crystal	case	functional	remark	minimum Cl(molecule)–Ni(surface) distance [Å]	minimum Cl(molecule)–Si(surface) distance [Å]	minimum Mo(molecule)–Si(surface) distance [Å]	h(Mo) of the precursor above the uppermost heavy atom of the unperturbed layer [Å]	net molecular charge in the adsorbed state (Bader partitioning) [e]
bare NiSi(010), in the setting Pnma, whose b is the shortest axis	MoCl5 adsorbed on a full inhibitor layer of (dimethylamino)trimethylsilane (bound by SiMe3(NMe2) → SiC5H14N* + ½ H2; 0.9 per nm²), 1.13 nm² cell	r²SCAN+rVV10	the slab has a lower form	2.33	2.27	2.43	-2.3	-1.60